crystal; case; method; remark; TS distance between the H and Sb atoms that become bonded [Å]; TS distance between the P and Ga atoms that become bonded [Å]; R(P-H) in the transition-state geometry, bond broken [Å]; lower bound on the TS imaginary frequency [cm-1]
otherwise clean (110)-oriented GaSb surface; "reaction PH2* → PH* + H* (decomposition of an adsorbed fragment; the group's H moves to a surface Sb atom that is three or more bonds from its site, and its P atom bonds to a surface Ga atom that is two bonds from its site) at two bonded surface atoms (Ga-PH2 and Sb-H), periodic surface cell, 1.58 nm²"; r²SCAN+rVV10; the surface rearranged as it relaxed; 1.80; 2.31; 2.12; 431